Computed values

Formula	Case	Method	Remark	Stable charge with the Fermi level at the VBM of Al0.25Ga0.75N [e]	Stable charge with the Fermi level at the CBM of Al0.25Ga0.75N [e]
an N vacancy near the interface of Si3N4 on the polar faces of Al0.25Ga0.75N	3.7 Å into the amorphous Si3N4 from interface 2, the N face, (000-1), of Al0.25Ga0.75N against Si3N4, at a site bonded to 3 Si	HSE06 hybrid DFT	one site in one model; shallow levels aren't counted; includes a wider rearrangement of the stack; the carrier is trapped on other atoms nearby; the defect moves or rebonds away from this site	3	-1